DFT results

Calculations on the (010) surface of Ir2MnTe6 (space group C2/m) (5.9 Å film) with r²SCAN yield a magnetic moment of 0.41 μB per atom.